Simulation summary

HfSiZr₂O₈ in I4̄2m | GGA-PBE | average electron effective mass 1.54 m_0
W₂S₃Se, nanosheet, uniaxial strain of +3% parallel to the shortest primitive vector | HSE06@PBE | calculated minimum direct energy gap 2.337 eV
GaInTe₂ in P6₃mc | PBE+D4 | volume per atom 32.8 Å³/atom
SnSe₂ in Ibam, +1% axial strain in the [100] direction | DFT-LDA | calculated energy gap 0.44 eV [experimental value: unstrained SnSe2 (CdI2 type, P-3m1): band gap = 1.03 eV (single crystal, 77 K, indirect, forbidden transitions, phonon energy ignored, optical absorption edge)]